Simulation summary

DFT-r2SCAN predicts that Pt5InTe [P4/mmm] has an interband ε2 (0.5 eV) of 36, an interband ε2 (0.75 eV) of 37, an interband ε2 (1 eV) of 34, an interband ε2 (1.25 eV) of 41, an interband ε2 (1.5 eV) of 39 and an interband ε2 (2 eV) of 30.